With r2SCAN+rVV10, we obtain for trimethylgallium adsorbed on a full inhibitor layer of butanethiol (bound by BuSH → C4H9S* + ½ H2; 5.6 per nm²) on bare TiN(100) (1.78 nm² cell) (remark: its electronic state is in doubt; the reference layer relaxed to a lower form) a nearest-neighbour distance from the molecule's Ga to inhibitor H of 2.43 Å, a Ga height of the precursor above the pristine layer's top heavy atom of 2.8 Å and a total Bader charge of the adsorbed molecule of -0.01 e.